First-principles data

Q: What does r2SCAN+rVV10 give for Bi3 Cl7 Te1 in P3m1, no. 156?
A: The Bi 6s electron count per atom (filled states) is 2.0, the occupied Bi 6s band center relative to the valence band maximum is -9.44 eV, the Bi 6p electron count per atom (filled states) is 2.0, the Te 5s electron count per atom (filled states) is 1.9, the occupied Te 5s band center relative to the valence band maximum is -9.59 eV and the Te 5p electron count per atom (filled states) is 4.2.

Q: What does r2SCAN+rVV10 give for Nb2 Se1 in P4/nmm, no. 129?
A: The Nb 4d electron count per atom (filled states) is 4.2, the occupied Nb 4d band center relative to the Fermi level is -2.38 eV, the Se 4p electron count per atom (filled states) is 4.3 and the occupied Se 4p band center relative to the Fermi level is -4.76 eV.